According to LAK on r²SCAN geometries, an O atom (bonded to 1 Ga and 2 Zn at 1.77 to 1.99 Å) in a-InGaZnO4 at a low density of 5.53 g/cm³ (melt-quench model no. 3, without defects) (remark: such values missed their lab check; a learned potential made the glass; the sign means little, as η is near 1) has a quadrupole coupling C_Q of ¹⁷O of -4.46 MHz.
At the HSE06 on r²SCAN geometries level, an O atom (bonded to 4 In; 2.82 Å from the defect) at an O vacancy (charge +2; the missing O was bonded to 2 In and 1 Zn; nearest metals Zn at 2.1 Å, In at 2.4 Å, In at 2.4 Å, Zn at 3.0 Å and In at 3.3 Å) in amorphous 5:1:6 indium-gallium-zinc oxide (remark: such values missed their lab check; a learned potential made the glass; includes a lasting rearrangement of the glass) shows a quadrupole coupling C_Q of ¹⁷O of 1.09 MHz.
At the LAK on r²SCAN geometries level, an O atom (bonded to 3 In and 1 Zn; 3.59 Å from the defect) at interstitial H (charge -1; as a hydroxyl; nearest metals Zn at 2.4 Å, Zn at 2.5 Å, In at 2.5 Å, In at 2.6 Å and In at 2.7 Å) in a-InZnO (In:Zn = 1:1) (remark: such values missed their lab check; a learned potential made the glass; it may ionize in a larger cell; metals trap two of the electrons, and in HSE06 such forms are almost never as stable as charge +1; includes a lasting rearrangement of the glass) shows a quadrupole coupling C_Q of ¹⁷O of 2.16 MHz.
According to LAK on r²SCAN geometries, an O atom (bonded to 3 Ga and 1 Zn; 4.00 Å from the defect) at interstitial H (charge +1; as a hydroxyl; nearest metals Ga at 2.5 Å, Zn at 2.6 Å, Ga at 2.8 Å, Ga at 3.4 Å and Zn at 3.5 Å) in a-GaZnO (Ga:Zn = 5:1) (remark: such values missed their lab check; a learned potential made the glass; includes a lasting rearrangement of the glass) has a quadrupole coupling C_Q of ¹⁷O of -1.70 MHz.
At the HSE06 on r²SCAN geometries level, an O atom (bonded to 2 In, 1 Ga and 1 Zn; 3.10 Å from the defect) at interstitial H (charge +1; as a hydroxyl; nearest metals In at 2.5 Å, Zn at 2.5 Å, In at 2.7 Å, In at 2.7 Å and Zn at 2.7 Å) in amorphous 1:1:2 indium-gallium-zinc oxide (remark: such values missed their lab check; a learned potential made the glass) shows a quadrupole coupling C_Q of ¹⁷O of 3.31 MHz.
According to HSE06 on r²SCAN geometries, an O atom (bonded to 1 In and 2 Ga at 1.87 to 2.15 Å) in amorphous In-Ga-Zn oxide (In:Ga:Zn = 2:1:1) (defect-free, quenched sample 7) (remark: such values missed their lab check; a learned potential made the glass) has a quadrupole coupling C_Q of ¹⁷O of 6.31 MHz.
At the DFT (r2SCAN) level, an O atom (bonded to 1 In, 1 Ga and 1 Zn; 2.44 Å from the defect) at interstitial H (charge -1; as H on metal; nearest metals Ga at 1.7 Å, In at 1.8 Å, Zn at 2.7 Å, In at 3.2 Å and In at 3.3 Å) in amorphous 3:1:1 indium-gallium-zinc oxide (remark: such values missed their lab check; a learned potential made the glass; usually not the lowest form at this charge) shows a quadrupole coupling C_Q of ¹⁷O of 3.59 MHz and a field-gradient asymmetry η of 0.43.
At the HSE06 on r²SCAN geometries level, an O atom (bonded to 3 In and 1 Zn at 1.95 to 2.26 Å) in amorphous In-Zn oxide (In:Zn = 1:2) (defect-free, quenched sample 1) (remark: such values missed their lab check; a learned potential made the glass) shows a quadrupole coupling C_Q of ¹⁷O of 2.47 MHz.
At the LAK on r²SCAN geometries level, an O atom (bonded to 1 In and 3 Zn; to 2 In and 1 Zn without the defect; 2.61 Å from the defect) at interstitial H (charge -1; as H on metal; nearest metals In at 1.7 Å, In at 2.1 Å, Zn at 2.9 Å, Ga at 3.0 Å and In at 3.1 Å) in amorphous 4:2:3 indium-gallium-zinc oxide (remark: such values missed their lab check; a learned potential made the glass; usually not the lowest form at this charge; the sign means little, as η is near 1) shows a quadrupole coupling C_Q of ¹⁷O of 3.74 MHz.